Computed values

## RhRu2 in Cm, no. 8
r2SCAN results
NN Ru–Rh separation: 2.63 Å
NN Ru–Ru separation: 2.64 Å

## AcNiRhO6 in P312
r²SCAN+U results
NN Ni–O separation: 1.86 Å
NN Rh–O separation: 1.94 Å
NN Ac–O separation: 2.51 Å

## Y6MnGa2 in P-62m
r2SCAN results
NN Y–Mn separation: 2.94 Å
NN Y–Ga separation: 3.16 Å

## MgScSn2 in P4/mmm, no. 123
r2SCAN results
NN Mg–Sn separation: 3.13 Å
NN Sc–Sn separation: 3.13 Å